Computed values

compound, case, functional, remark, "dissociation energy for release of a free F atom, defect charge q = +1 in both initial and final states [eV]", "energy required to remove the F atom to a free atom, with the Fermi level at the CBM of amorphous InGaZnO₄ [eV]"
oxygen vacancy with incorporated fluorine near the interface between amorphous SiO₂ and the amorphous InGaZnO₄ beneath it, 1.3 Å into the a-InGaZnO₄ from interface 1, HISS, one site in one model; not checked against measurements, 6.15, 5.27